ordered W0.25Mo0.75Te0.5S1.5 (P-6m2, No. 187) (evaluated at temperature T = 600 K) was studied in r2SCAN+rVV10 (remark: metallic, and in good metals electrons carry most of the heat; the lattice part leaves out scattering by electrons, so may be too high), where its κ_L along a equals 36 W/(m K), its b-direction phonon thermal conductivity k_ph equals 36 W/(m K) and its κ_L along c equals 0.53 W/(m K).

Within DFT-r2SCAN, Al2CuAgO4 (P-6m2, No. 187) (evaluated at temperature T = 600 K) is found to have a lattice heat conductivity of 17 W/(m K), a monoisotopic lattice thermal conductivity of 17 W/(m K), a κ_L at 100 nm grain size of 13 W/(m K), a lattice thermal diffusivity α_L of 4.8 mm²/s, a C_V of 3.61 MJ/(m³ K) and a specific-heat-weighted anharmonic phonon linewidth in percent of frequency of 2.8.

VSe (vanadium monoselenide) (P6_3/mmc, No. 194) (evaluated at temperature T = 300 K) was studied in DFT-r2SCAN, where its κ_L along a equals 15 W/(m K), its b-direction phonon thermal conductivity k_ph equals 15 W/(m K) and its κ_L along c equals 24 W/(m K).

BaTh(PO4)2 (C2/c) (at 600 K) was studied in DFT-r2SCAN, where its lattice heat conductivity equals 0.94 W/(m K), its monoisotopic lattice thermal conductivity equals 0.95 W/(m K), its κ_L at 100 nm grain size equals 0.90 W/(m K), its lattice thermal diffusivity α_L equals 0.35 mm²/s, its C_V equals 2.67 MJ/(m³ K) and its specific-heat-weighted anharmonic phonon linewidth in percent of frequency equals 5.8.

Sr6Te5Se (C2/m, No. 12) (evaluated at temperature T = 600 K) was studied in r2SCAN+rVV10, where its lattice heat conductivity equals 2.9 W/(m K), its monoisotopic lattice thermal conductivity equals 3.0 W/(m K), its κ_L at 100 nm grain size equals 2.3 W/(m K), its lattice thermal diffusivity α_L equals 2.6 mm²/s, its C_V equals 1.15 MJ/(m³ K) and its specific-heat-weighted anharmonic phonon linewidth in percent of frequency equals 2.6.

Within r2SCAN+U, α-MnMoO4-type chromium vanadate (evaluated at temperature T = 300 K) is found to have a κ_L along a of 9.5 W/(m K), a b-direction phonon thermal conductivity k_ph of 8.1 W/(m K) and a κ_L along c of 10 W/(m K).

Within DFT-r2SCAN, NaPO3NH3 (P63) (at 300 K) is found to have a κ_L along a of 2.9 W/(m K), a b-direction phonon thermal conductivity k_ph of 2.9 W/(m K) and a κ_L along c of 2.8 W/(m K).

Within r2SCAN+rVV10, GaInZnTeSe3 (P1, No. 1) (evaluated at temperature T = 600 K) is found to have a lattice heat conductivity of 2.6 W/(m K), a monoisotopic lattice thermal conductivity of 2.6 W/(m K), a κ_L at 100 nm grain size of 1.7 W/(m K), a lattice thermal diffusivity α_L of 1.7 mm²/s, a C_V of 1.51 MJ/(m³ K) and a specific-heat-weighted anharmonic phonon linewidth in percent of frequency of 2.4.

Within DFT-r2SCAN, monoclinic magnesium tungstate (evaluated at temperature T = 600 K) is found to have a lattice heat conductivity of 3.8 W/(m K), a monoisotopic lattice thermal conductivity of 3.8 W/(m K), a κ_L at 100 nm grain size of 3.2 W/(m K), a lattice thermal diffusivity α_L of 1.1 mm²/s, a C_V of 3.44 MJ/(m³ K) and a specific-heat-weighted anharmonic phonon linewidth in percent of frequency of 3.7.

Cr3Zn2O8 (P6_3mc, No. 186) (evaluated at temperature T = 300 K) was studied in r2SCAN+U, where its lattice heat conductivity equals 7.8 W/(m K), its monoisotopic lattice thermal conductivity equals 7.9 W/(m K), its κ_L at 100 nm grain size equals 5.0 W/(m K), its lattice thermal diffusivity α_L equals 2.6 mm²/s, its C_V equals 2.96 MJ/(m³ K) and its specific-heat-weighted anharmonic phonon linewidth in percent of frequency equals 1.8.

Within DFT-r2SCAN, Sr4LiSi4N8F (P4nc, No. 104) (evaluated at temperature T = 300 K) is found to have a κ_L along a of 5.0 W/(m K), a b-direction phonon thermal conductivity k_ph of 5.0 W/(m K) and a κ_L along c of 6.9 W/(m K).

InBiTe2 (R3m, No. 160) (evaluated at temperature T = 300 K) was studied in r2SCAN+rVV10, where its κ_L along a equals 0.66 W/(m K), its b-direction phonon thermal conductivity k_ph equals 0.66 W/(m K) and its κ_L along c equals 0.42 W/(m K).